When orthorhombic Ta3N5 (under biaxial strain of -1% in the (001) plane) is calculated with PET-MAD-S 1.6+D3(BJ) (machine-learned potential), the strain energy per atom is 3.761 meV atom⁻¹ and the direction-averaged in-plane stress σip (positive for tension) is -4.786 GPa.

We ran DFT-PBEsol on NbBiSn2O6 (Amm2, No. 38) (remark: doubtful) and found that its electron effective mass m* is 0.82 m_0.

We ran DFT-PBEsol on SnNi2Ag (Pmm2, No. 25) and found that its formation energy per atom is -0.03 eV/atom.

We ran DFT (LDA) on Al4NPAs2 (Pmm2, No. 25) and found that its calculated bandgap is 0.00 eV.

We ran WC on rutile SnO2 (P42/mnm) and found that its calculated bandgap is 1.12 eV. In experiments on SnO2 (P42/mnm), the band gap is 3.5 eV (approximate).

We ran DFT-PBEsol on AlMoTiC (P-3m1, No. 164) (at a pressure of 4 GPa) and found that its (V − V0)/V0 is -2.244 %.

When GeSi3O8 (C2/m, No. 12) (under biaxial strain of +1% in the (001) plane) is calculated with SCAN, the hole eff. mass (directional harmonic avg.) is 1.276 m_0.

When MgPbSeTe (P3m1, No. 156) (at a pressure of 3 GPa) is calculated with DFT (LDA), the electron effective mass m* is 0.34 m_0.

When a 2D sheet of GaInSSe is calculated with DFT-PBE, the calculated bandgap is 1.53 eV.

When SnMg2SiAs4 (I-4, No. 82) is calculated with DFT (LDA), the calculated minimum direct energy gap is 1.078 eV.

We ran DFT-PBEsol on AgCuS (Cmcm) (+2.25% biaxial strain in the (100) plane) and found that its longest Ag bond length in the first coordination shell is 2.418 angstrom.

We ran Stillinger-Weber (force field) on Zn2Hg2SeSTe2 (P3m1, No. 156) (+3% strain applied along the [0001] axis) and found that its strain energy per atom is 5.366 meV atom⁻¹ and its σ (uniaxial, tension positive) is 2.127 GPa.

When 1T-PtSe2 (P-3m1, No. 164) (under biaxial strain of -2% in the (0001) plane) is calculated with PBE+D3(BJ), the lowest optical phonon frequency at Γ (imaginary shown as negative) is 164.7 cm^-1.

When MoTa (Cmmm, No. 65) is calculated with rev-vdW-DF2, the cell volume per atom is 16.7 Å^3/atom.

We ran DFT-PBE on Fe2Ni (P-3m1) (-3.6% biaxial strain in the (0001) plane, other dimensions held) and found that its total magnetic moment per atom is 1.83 μ_B/atom.

We ran DFT-PBEsol on MgTaScAs (Pmmn, No. 59) (in the unit cell of ScTaInAs) and found that its density of states within about 0.2 eV of the Fermi energy is 0.645 states/eV per atom.